Simulation summary

rev-vdW-DF2 run on Al(CH3)3 adsorbate on Ru(10-15) with a preadsorbed Me-amd density of 2.4 nm⁻², 1.69 nm² cell, Me-amd: N,N'-dimethylacetamidinate (remark: an adsorbed state may be short-lived; it may split as it lands) finished: shortest Al–Ru bond length between adsorbate and surface = 2.50 Å, shortest C–Ru bond length between adsorbate and surface = 2.22 Å, longest Al–C bond in the adsorbed species = 2.28 Å